Within DFT-HSE06, an O vacancy with added H near the interface of amorphous Al2O3 on amorphous InGa3Zn2O8 (1.1 Å into the amorphous InGa3Zn2O8 from interface 1) (remark: one site in one model; the passivant doesn't stay bonded at the defect; this method missed its lab check) is found to have an isotropic Ga-69 hyperfine coupling of the atom with the most spin (charge state +2) of 2985.7 MHz. Within DFT-HSE06, an N vacancy close to the Si3N4/GaN interface for the two polar orientations of GaN (GaN side of interface 2, the N-face (000-1) of GaN facing Si3N4, 3.3 Å in, 4 Ga neighbours) (remark: one site in one model; this method missed its lab check) is found to have an isotropic Ga-69 hyperfine coupling of the atom with the most spin (charge state +2) of 224.2 MHz.